Simulation summary

transition-state theory on optB88-vdW//r2SCAN+rVV10 gives MoCl5 adsorbed on a full inhibitor layer of 2,2,6,6-tetramethyl-3,5-heptanedione (enol) (bound by Hthd + OH* → C11H19O2* + H2O; 1.4 per nm²) on amorphous SiO2 with 4.1 OH per nm² (1.45 nm² cell, gas at 10 Pa) (remark: not checked against measurements; one patch of a glass that a learned potential made; the reference layer relaxed to a lower form; the slab has a lower form; with estimated vibrations) a base-10 logarithm of the equilibrium fractional coverage of the intact adsorbate at 400 °C, without reactions of -7.0.